Simulation summary

compound & functional & valence band lineup (AlGaN₂ measured from KLaO₂) [eV] & conduction band lineup (AlGaN₂ measured from KLaO₂) [eV] \\
\hline
Pmc21 AlGaN2(100) [wurtzite (11-20)] on R-3m KLaO2(10-14) & r²SCAN+rVV10 with HSE06 band edges & 2.31 & 1.57 \\